Simulation summary

We ran r2SCAN on r2SCAN+rVV10 geometries on a free-standing (0001) film of 7 cation layers cut from wurtzite (P63mc) AlN (2×2 cell, with 3 × (OH⁻ added on the positive face and H⁺ added on the negative face), doped with 1 Y for Al per 33 Å² cell, dopants in the middle layers) (remark: not checked against measurements; sensitive to the arrangement of H; its sign can depend on which middle layer the dopants took) and found that its change on doping in the vacuum-level step (polarization's positive face minus polarization's negative face) is -0.20 eV.
When (001)-oriented polar orthorhombic Hf0.5Zr0.5O2 (space group Pca2_1) between short-circuited nitrogen-terminated TiN(111) electrodes (8 cation planes thick, ordered alloy, rock-salt TiN strained to fit the film, abrupt single-domain model, polarization counted from cubic fluorite, with 1/2 O added for each outermost cation at its top interface, polarized toward the top interface, at the interface that the polarization points toward) is calculated with r2SCAN+rVV10 (remark: not checked against measurements; an electrode reconstructed), the areal density of contacts from the film's O to the electrode's Ti is 5.0 per nm², the shortest length of contacts from the film's O to the electrode's Ti is 1.84 Å, the mean length of contacts from the film's O to the electrode's Ti is 1.86 Å, the areal density of contacts from the film's Hf to the electrode's Ti is 5.0 per nm², the shortest length of contacts from the film's Hf to the electrode's Ti is 3.42 Å and the mean length of contacts from the film's Hf to the electrode's Ti is 3.54 Å.
When one impact of a neutral 25 eV O atom on rearranged form of bare β-Si3N4(0001) (incident along the normal, aimed at a point 0.1 Å from the highest Si atom, on a line that passes 0.10 Å from Si 0.6 Å below the top and 1.66 Å from N at the top, slab at 0 K, at the moment of the greatest force on the projectile) is calculated with PBEsol on r2SCAN geometries (remark: not checked against measurements; one trajectory, not a mean), the potential energy (relative to the slab at rest and the projectile far away) is 16.48 eV.
When gaseous TaH4Cl is calculated with ωB97X-D3(BJ), the dipole moment is 1.27 D.
We ran r2SCAN meta-GGA on sphalerite-structure AlN:(In,La) with 12.5 at.% In and 12.5 at.% La relative to all cations (0 GPa, Al36In6La6N48 quasirandom supercell, single configuration) (remark: not checked against measurements) and found that its lattice constant a is 4.593 Å.
We ran r2SCAN ΔSCF on r2SCAN+rVV10 geometries on a surface O atom (bonded to Hf, and to Al of the adsorbate; 0.7 Å above the adsorbate-free surface's top heavy atom) beside reacted AlCl3 (split into AlCl2 (on Hf and O) and Cl (on Hf)) on clean (001)-oriented monoclinic HfO2 surface (adsorbate coverage of 0.95 per nm²) (remark: its lab check passed, but had no case like this; the surface is metastable, as it has a lower form; other products may be lower) and found that its core-level O 1s binding energy (from the vacuum level of the adsorbate-free surface, calibrated to one measured line) is 535.38 eV, its core-level O 1s binding-energy shift (relative to the substrate's own line) is -0.66 eV, its initial-state part of the O 1s shift (relative to the substrate's own line) is -1.19 eV and its final-state (screening) part of the O 1s shift (relative to the substrate's own line) is 0.53 eV.
When an ordered monolayer of the thiol C8H18S (R-SH → RS* + H*, R = octyl, H* on a surface anion) on clean (100) facet of MgO (molecules packed at 3.25 per nm², 2 to a cell) is calculated with rev-vdW-DF2 (remark: this kind of calculation missed its lab check; such changes were mostly too negative; protons moved, so the layer isn't quite the equation's product), the change in work function on coating (the step in the vacuum level, with no band bending) is 0.86 eV.
When an adlayer of atomic Si on Ir(100) (1.19 nm² cell) is calculated with RPBE//rev-vdW-DF2 (remark: at best metastable in rev-vdW-DF2), the mean formation energy per adsorbate (13.4 per nm², against SiH4(g) and H2(g)) is -1.02 eV.
We ran optB88-vdW//rev-vdW-DF2 on the reaction Al(N(CH3)2)2(CH3O)* → Al(N(CH3)2)(CH3O)* + N(CH3)2* on Al-terminated D023-ZrAl3(110) (remark: this method puts whole depositions too far uphill) and found that its reaction energy (each species adsorbed separately) is 0.08 eV.
We ran r2SCAN+rVV10 on the SrO-terminated, hydroxylated and reconstructed tetragonal SrTiO3(001) surface with two-Sr-bridging OH and lattice OH, after exchanging 0.8 OH per nm² for Cl (surface unit cell of 1.21 nm²) (remark: from a provisional projection) and found that its mean Cl-Sr ICOHP (added Cl bonded to 2 Sr) is -0.95 eV and its mean Cl-Sr bond order ICOBI (added Cl bonded to 2 Sr) is 0.14.
When an O atom (bonded to 1 In and 3 Zn; 3.25 Å from the defect) at interstitial H (charge -1; as H on metal; nearest metals Zn at 1.6 Å, Zn at 1.7 Å, In at 2.8 Å, Zn at 2.8 Å and Zn at 3.3 Å) in amorphous In-Zn mixed oxide with a molar In-to-Zn ratio of 1:2 is calculated with r2SCAN meta-GGA (remark: not checked against measurements; a learned potential made the glass; usually not the lowest form at this charge; without the cell's charged background, about 0.2 eV higher per unit of positive charge; with the core hole its sign may differ), the initial-state O 1s binding-energy shift (relative to its element's mean in the defect-free film) is -0.29 eV and the initial-state O 1s binding-energy shift (relative to the same atom without the defect) is 0.00 eV.
We ran HISS on an intact Si-Si bond near the interface of SiO2 atop strain-relaxed Si0.25Ge0.75(001) (0.7 Å into the Si0.25Ge0.75 from interface 2, total charge 0, reaction: Si-Si + NH3 → Si-NH2 + H-Si) (remark: one path at one site in one model; an end point may not be fully relaxed; the path dips below its start; not checked against measurements) and found that its reaction energy (final less initial state) is -0.26 eV.
We ran r2SCAN+rVV10 on a 6-atom Rh nanocluster on the CH3-capped Si(111) surface, one CH3 per top Si atom (energetically preferred 3D or upright adsorption geometry) (remark: may include a change of the surface itself; an atom lies within the surface; the lowest form lies wholly beneath the top layer) and found that its shortest Rh-Rh distance within the cluster is 2.76 Å, its shortest distance to a surface Si atom is 2.25 Å, its net Hirshfeld spin moment on the cluster is 0.1 μB and its adhesion energy against the free cluster frozen in this shape (positive if bound) is 24.89 eV.
We ran HSE06 hybrid DFT on P on Ge's site next to Y on Ge's site in α-quartz GeO2 (P3121) (charge +1, spin 1/2, about C1 symmetry, nucleus: Ge with 4 O at 1.71 to 1.77 Å, 4.04 Å from the atom with the most spin) (remark: a lower, rearranged state exists; the isotropic part lacks core polarization) and found that its principal ⁷³Ge hyperfine value (smallest in size) is 1.05 MHz, its principal ⁷³Ge hyperfine value (middle in size) is 1.21 MHz and its principal ⁷³Ge hyperfine value (largest in size) is 1.28 MHz.
We ran PBEsol on r2SCAN geometries on the recoil ejection of WCl from the surface of tungsten (110) (clean starting surface, added chlorine coverage 10.6 nm⁻²) (outward momentum normal to the surface imparted to the entire WCl moiety, attached via 10 W–W bonds with its W lying 2.38 Å beneath the topmost atom, 0.85 nm² simulation cell, 0 K) (remark: the same calculation in r2SCAN missed its lab check on differences between elements' cohesive energies) and found that its frozen-atom removal energy (to take neutral WCl far away with every atom frozen) is 9.76 eV.
When a C vacancy near the interface of SiO2 on the polar faces of 4H-SiC (model 3) (5.8 Å into the 4H-SiC from interface 2, the C face, (000-1), of 4H-SiC against SiO2, at a site bonded to 4 Si) is calculated with HSE06 hybrid DFT (remark: one site in one model), the net spin moment (charge state -2) is 0.00 μB and the shortest distance across the vacancy, Si-Si (charge state -2) is 2.43 Å.